{"formula": "InGaZnO4", "sg": "P2/m", "case": "vacancy of In, Ga and Zn ordered in rows, charge 0, spin 1/2, on the In site with 6 O at a mean 2.19 Å, about C1 symmetry, nucleus: O with 1 Ga at 1.87 Å and 2 Zn at 1.95 to 1.97 Å, 3.55 Å from the atom with the most spin", "xc": "r2SCAN on HSE06 geometries", "remark": "the state is in doubt", "¹⁷O NQCC [MHz]": 2.79, "spin-up minus spin-down electron count in the atom's Voronoi cell [electrons]": 0.018}
{"formula": "polar orthorhombic (Pca21) ZrO2 with Y on 6.25% of the cation sites, compensating vacancies on 1.56% of the O sites and uncompensated vacancies on 3.12% of the O sites", "case": "stress-free, one quasi-random Zr30Y2O61 cell, single domain, axis 1 the long one and 3 along the polarization as counted from fluorite", "xc": "DFT (LDA)", "remark": "not checked against measurements", "C44 [GPa]": 79, "C55 [GPa]": 82, "C66 [GPa]": 111}
{"formula": "a-SiO2 with a surface OH coverage of 4.1 per nm²", "case": "reaction O-[C3H9Si]* + MoOCl4 → O-MoCl4(O[C3H9Si])* at a full inhibitor layer of (dimethylamino)trimethylsilane (bound by SiMe3(NMe2) + H* → SiC3H9* + C2H7N; 2.8 per nm²), in-plane cell area 1.45 nm²", "xc": "r2SCAN+rVV10", "remark": "one patch of a glass that a learned potential made; the slab has a lower form", "smaller reactive Si-O separation at the transition state [angstrom]": 1.94, "longer reacting Si-O distance at the transition state [angstrom]": 2.29, "reacting Mo···O separation at the transition state [angstrom]": 2.06}
{"formula": "reaction in which OH⁻ cleaves the Hf–N bond of Hf(OH)3-NH2, a model fragment of an oxidised hafnium nitride surface, in an aqueous medium", "case": "reactants plus 3 explicit H2O, etchant conc. 1 M, hydrolysis route", "xc": "ωB97M-V/C-PCM//B3LYP-D4", "remark": "this method missed its lab check; includes the metal's uptake of water; the metal may hold too few waters", "free energy of the pre-reaction complex with respect to the isolated reactants at 25 °C [kJ/mol]": -197.0, "transition-state Gibbs energy with respect to the separated reactants (Hf–N scission, 25 °C) [kJ/mol]": -146.7, "ΔG of the product complex vs. separated reactants (25 °C) [kJ/mol]": -182.4}
{"formula": "hydrogenated amorphous silicon carbonitride (SiCN:H) with 39% H (modelled as Si36N22C28H54)", "case": "reaction Si-H + H2 → Si-H + H2 of one molecule with one Si-H bond, mean over 3 typical bonds", "xc": "PBE0-D3(BJ) on r2SCAN+rVV10 geometries", "remark": "barely checked against measurements; the glass is a bond-switching model; probably about 0.2 eV too low, to judge by coupled cluster on molecules", "E(TS) − E(free molecule) − E(empty glass) [eV]": 2.47, "reaction barrier measured from the molecule's most stable state beside the bond [eV]": 2.58}
{"formula": "F⁻-induced scission of the Si-Cl bond of the halogen-etched Si model cluster Si(SiH3)3-Cl in water", "case": "no further explicit waters, etchant at 1 mol/L, direct path with no adduct", "xc": "ωB97M-V/C-PCM//B3LYP-D4", "remark": "this method missed its lab check; with so few waters the separated reactants lie too high, so the etchant seems too reactive", "free energy of the pre-reaction complex with respect to the isolated reactants at 25 °C [kJ/mol]": 16.2, "ΔG of the product complex vs. separated reactants (25 °C) [kJ/mol]": -118.3}
{"formula": "amorphous oxide of In and Zn in the atomic ratio 2:1", "case": "Zn atom (bonded to 4 O; 2.68 Å from the defect) at interstitial H (charge +1; as a hydroxyl; nearest metals Zn at 2.7 Å, In at 2.7 Å, In at 2.9 Å, Zn at 3.0 Å and In at 3.2 Å)", "xc": "DFT (r2SCAN)", "remark": "not checked against measurements; a learned potential made the glass; without the cell's charged background, about 0.2 eV higher per unit of positive charge; with the core hole its sign may differ", "Zn 1s binding energy shift without final-state effects, relative to the Zn average in the defect-free film [eV]": 0.22, "initial-state chemical shift of the Zn 1s XPS binding energy from the same atom's defect-free value [eV]": 0.05}
{"formula": "third transition state in the aqueous cleavage of the Si-O bond of Si(OH)3-OSi(OH)3 (a cluster model of SiO2) by water (helped by acetic acid)", "case": "3 further explicit waters, etchant at 1 mol/L, associative path; at this point: Si-O breaks", "xc": "ωB97M-V/SMD//B3LYP-D4", "WBI of the Si–O bond to the leaving group": 0.21, "q_IAO(central Si) [e]": 1.91, "IAO charge q(O) of the leaving atom [e]": -0.86}
{"formula": "S_ad on the (110) face of Cu", "case": "sulfur in the energetically favored site, area density 1.8 nm⁻²", "xc": "rev-vdW-DF2", "S vibrational frequency (lowest of three modes, frozen lattice) [1/cm]": 125, "frequency ν of the second stiffest of the three localized S modes with the host held fixed [1/cm]": 166, "frequency ν of the stiffest of the three localized S modes with the host held fixed [1/cm]": 226}
{"formula": "[WO2(OH)2(H2O)2](aq) + C6H5NO2 ⇌ [WO2(C6H4NO2)(OH)(H2O)](aq) + 2 H2O", "case": "ligand, in any protonation state: picolinate", "xc": "PBE0-D3(BJ)/SMD//B3LYP-D4 with no outer waters", "remark": "not checked against measurements, and ωB97M-V/SMD's mean absolute error on binding constants is 8.1 log units", "logarithm of the equilibrium constant (log_10 K) at 25 °C": 6.4}
{"formula": "EtCpH adsorbed on Ni/Si-terminated NiSi(010) (axes b < a < c)", "case": "EtCpH: 1-ethylcyclopentadiene", "xc": "r2SCAN+rVV10//rev-vdW-DF2", "remark": "the same calculation in rev-vdW-DF2 missed its lab check", "adsorption energy E_ads (negative = bound) [eV]": -2.84, "formation energy (reference species: CH4(g), H2(g)) [eV]": 5.18}
{"formula": "amorphous HfO2 on amorphous InGaZnO4", "case": "Ga atom (bonded to 3 O at 1.91 to 2.00 Å and 1 In at 2.96 Å; 1.6 Å from the defect's centre; 6.6 Å into the amorphous InGaZnO4 from the interface) at an O vacancy (charge 0; 6.5 Å into the amorphous InGaZnO4 from the interface) in a stack", "xc": "r2SCAN ΔSCF on HSE06 geometries", "remark": "atoms' shifts narrowly missed their lab check; one small model of the interface", "ΔBE(Ga 2p) vs. the interior mean of defect-free amorphous InGaZnO4 [eV]": -0.18}
{"formula": "gas-phase ion-pair formation e⁻ + InF3(PMe3) → InF2(PMe3)⁺ + F⁻ + e⁻", "xc": "B2GP-PLYP-D3(BJ)//ωB97X-D3(BJ)", "remark": "not checked against measurements", "minimum energy thermochemically required for the reaction at 0 K [eV]": 8.04}
{"formula": "Rh", "sg": "Fm-3m", "case": "off-center H on Rh's site", "xc": "RPBE + defect scattering theory", "Δρ_0/c in the dilute limit [μΩ cm per at.%]": 3.40}
{"formula": "outward diffusion of N at the Al-terminated RuAl(100) surface", "case": "1.4 N atoms/nm², from its most stable site 2.15 to 4.3 Å deep to that up to 2.15 Å deep", "xc": "RPBE + harmonic transition-state theory on rescaled rev-vdW-DF2 geometries and vibrations", "remark": "not checked against measurements", "log₁₀[k(200 °C)/s⁻¹]": -12.0, "log₁₀[k(300 °C)/s⁻¹]": -7.6, "log₁₀[k(400 °C)/s⁻¹]": -4.5}
{"formula": "Mo", "sg": "Im-3m", "case": "Pt on Mo's site at the top of the slip by 1/2[1-11] on (110)", "xc": "PBEsol on r2SCAN geometries", "remark": "not checked against measurements", "ΔE_seg (site adjacent to the fault plane, nearest position, negative = segregation favored) [eV]": -0.951}